{"compound": "CdSc2Si2O8", "space_group": "P-3c1", "method": "DFT (PBE)", "volume [Å³ per atom]": 14.6}
{"compound": "ordered In0.5Al0.5P0.5As0.5", "space_group": "P3m1", "system": "-1% equibiaxial strain in (0001)", "method": "DFT (PBEsol)", "theoretical smallest direct gap [eV]": 1.192}
{"compound": "Ba2SrZr3O9", "space_group": "Pmm2", "method": "vdW-DF-cx", "mean electron mass [electron masses]": 0.56}
{"compound": "PbHfO3", "space_group": "Amm2", "system": "+2.4% equibiaxial strain in (100)", "method": "r2SCAN meta-GGA", "mean electron mass [electron masses]": 0.36}
{"compound": "WMoS2Se2", "space_group": "P-6m2", "method": "GFN1-xTB (tight binding)", "volume [Å³ per atom]": 18.2}
{"compound": "WHfCN", "space_group": "P4/mmm", "system": "at the lattice parameters of TiHfCN", "method": "SevenNet-l3i5 (machine-learned potential)", "shear modulus (Hill average) [GPa]": 75.92, "Young's modulus (Hill average) [GPa]": 208.0, "elastic constant C11 [GPa]": 375.4, "elastic constant C12 [GPa]": 263.7, "elastic constant C13 [GPa]": 156.0, "elastic constant C33 [GPa]": 501.9}
{"compound": "Nb2Se5", "space_group": "I4/mmm", "system": "external pressure of 1 GPa", "method": "DFT (PBE)", "volume [Å³ per atom]": 39.1}
{"compound": "Ga3PAsSb", "space_group": "Cm", "system": "at the lattice parameters of In3PAsSb", "method": "DFT (PBE)", "mean distance to the nearest neighbour [Å]": 2.626, "mean distance from the Ga site to its 4 nearest neighbours [Å]": 2.714}
{"compound": "La4Co12Ge", "space_group": "Im-3m", "method": "DFT (PBE)", "volume [Å³ per atom]": 16.4}
{"compound": "HfWSiPd", "space_group": "Pmmm", "system": "at the lattice parameters of HfWSiGe", "method": "r2SCAN meta-GGA", "density of states within about 0.2 eV of the Fermi level [states/eV per atom]": 0.593, "mean Fermi velocity [10⁵ m/s]": 3.562}
{"compound": "Pb3Cd3STe5", "space_group": "Pmmm", "method": "r2SCAN meta-GGA", "remark": "doubtful: it includes the strain energy of another functional's geometry", "energy of formation [eV per atom]": -0.41}
{"compound": "DyCrSn", "space_group": "Pnma", "method": "DFT (PBE)", "lattice constant a [Å]": 7.350, "lattice constant b [Å]": 4.636, "lattice constant c [Å]": 8.144}
{"compound": "ordered Mg0.5Hg0.5S", "space_group": "R3m", "system": "-0.8% [11-20] uniaxial strain", "method": "PBE+D3", "energy relative to the unstrained cell [meV/atom]": 0.202, "uniaxial stress, positive in tension [GPa]": -0.329}
{"compound": "ordered Hf0.5Ti0.5Si2", "space_group": "F222", "system": "-1% [001] uniaxial strain", "method": "MACE-MPA-0 (machine-learned potential)", "volume [Å³ per atom]": 15.1}
{"compound": "ordered InSe0.5S0.5", "space_group": "P63mc", "method": "PBE+D3(BJ)", "hole mass (harmonic mean over directions) [m_e]": 0.201, "shear modulus (Hill average) [GPa]": 14.83, "Young's modulus (Hill average) [GPa]": 37.87, "elastic constant C11 [GPa]": 67.60, "elastic constant C12 [GPa]": 22.11}
{"compound": "SnSe", "system": "isolated sheet, biaxially strained in plane by +4.8%", "method": "SevenNet-0 (machine-learned potential)", "lowest optical phonon at the zone centre (negative if imaginary) [cm⁻¹]": 42.46}